## B2Al2P3As (space group P3m1)
GGA-PBEsol results
hole mass (harmonic mean over directions): 0.361 m_e
shear modulus (Hill average): 68.44 GPa
Young's modulus (Hill average): 168.4 GPa
elastic constant C11: 194.3 GPa
elastic constant C12: 49.18 GPa

## Fe6Co4MnNi (space group C2/m)
GGA-PBEsol results
lowest optical phonon at the zone centre (negative if imaginary): 76.50 cm⁻¹

## CaKI2Br (space group P1, no. 1), +3% biaxial strain in the (001) plane
GGA-PBEsol results
static dielectric constant: 7

## Sc3AlSi2 (space group Immm)
GGA-PBEsol results
density of states within about 0.4 eV of the Fermi level: 0.560 states/eV per atom

## Al5As3Sb2 (space group R3m)
r2SCAN meta-GGA results
lattice constant a: 4.155 Å
lattice constant c: 51.01 Å
density: 3.939 g/cm³
mean distance to the nearest neighbour: 2.502 Å

## VF5 (space group P4/n, no. 85), at 6 GPa
r2SCAN+D3(BJ) results
lowest optical phonon at the zone centre (negative if imaginary): 120.5 cm⁻¹

## Nb2Ru (space group I4/mmm)
DFT-LDA results
lowest optical phonon at the zone centre (negative if imaginary): 148.1 cm⁻¹

## ScKS2 (space group P-3m1, no. 164)
DFT-LDA results
formation energy: -1.9 eV per atom